Simulation summary

formula & case & method & remark & initial-state Zn 1s core-level binding energy shift relative to the Zn average in the defect-free film [eV] & initial-state chemical shift of the Zn 1s XPS binding energy from the same atom's defect-free value [eV] \\
\hline
amorphous InGaZnO4 (cooled at 3 K/ps) & Zn atom (bonded to 4 O; 3.83 Å from the defect) at an O vacancy holding one H (charge -1; as H on metal; the missing O was bonded to 2 Ga and 1 Zn; nearest metals Ga at 1.6 Å, Zn at 1.7 Å, Ga at 2.1 Å, Ga at 3.1 Å and Zn at 3.5 Å) & r²SCAN & not checked against measurements; a learned potential made the glass; it may ionize in a larger cell; metals trap two of the electrons, and in HSE06 such forms are almost never as stable as charge +1; without the cell's charged background, about 0.2 eV higher per unit of positive charge; with the core hole its sign may differ & -0.35 & 0.02 \\